Calculated properties

At the r²SCAN+rVV10 level, the reaction O-H* + O-Zr(C5H5)(NMe2)2* → (O)2Zr(C5H5)(NMe2)* + HNMe2 (later ligand exchange; following O-H* + ZrCp(NMe2)3 → O-Zr(C5H5)(NMe2)2* + HNMe2; the grafted Zr is bonded to one O of the surface) on OH-functionalized Si(100)-(2×1) with one OH/H pair on each dimer, identically oriented throughout the row (computational cell spanning 1.18 nm^2) (remark: this method missed its lab check on barriers; may be largely strain) shows an activation energy E$_{a}$ of 0.31 eV, a reverse activation barrier E$_{a}$,r with respect to the adsorbed products of 0.91 eV and an overall energy barrier including desorption (largest rise from any state to a subsequent one) of 0.63 eV.
According to RPBE//r²SCAN+rVV10, the reaction (O)2Sn(NMe2)2* + H2O → (O)2Sn(NMe2)(OH)* + HNMe2 (co-reactant's ligand exchange; following O-H* + Sn(NMe2)4 → O-Sn(NMe2)3* + HNMe2 and then O-H* + O-Sn(NMe2)3* → (O)2Sn(NMe2)2* + HNMe2; the grafted Sn is bonded to two O of the surface) on amorphous SiO2 with 4.1 OH per nm² (1.45 nm² cell) (remark: r2SCAN+rVV10 missed its lab check on barriers; one patch of a glass that a learned potential made) has an intrinsic activation energy (adsorbed state to transition state) of 0.87 eV, a ΔE‡ relative to separated reactants of 0.66 eV, a reverse activation barrier E$_{a}$,r with respect to the adsorbed products of 1.64 eV and an overall energy barrier including desorption (largest rise from any state to a subsequent one) of 0.87 eV.
At the r²SCAN+rVV10 level, the etch step (*Ge)2GeBr2 + H2O(g) → (*Ge)GeBr2(OH) + *GeH (H2O breaking the Ge-Ge back bond; once the site has reacted with 1 Br2) on bromine-passivated Ge(100)-2×1 surface with one bromine atom on each dimer atom (lateral cell size: 1.28 nm²) (remark: this method missed its lab check on barriers; a higher saddle may lie on the way; includes the strain of a crowded layer; one ligand starts as a bridge to another atom; other bonds change too; the saddle covers only a later part of the step) shows a barrier height ΔE‡ above the adsorbed pre-reaction complex of 0.56 eV, an E(TS) − E(separated reactants) of 0.21 eV and a ΔE‡_overall (maximum of E$_{j}$ − E$_{i}$ with state j after state i) of 0.56 eV.